First-principles data

Y$_2$O$_2$BrI (#99), Te on the Br site (Te$_\text{Br}$), 1/4 substitution; rVV10 (remark: doubtful: differences from other cells or methods may come from unequal k-meshes, smearings or other settings); largest spin moment on one atom: 0.567 μB
YNi$_4$GaAl$_2$ (#166), (11-20) face, d$_{slab}$ = 10.0 Å; r2SCAN; mean distance to the nearest neighbour: 2.427 Å; distance between the film's outermost nuclei: 8.386 Å; shortest distance between two atoms: 2.308 Å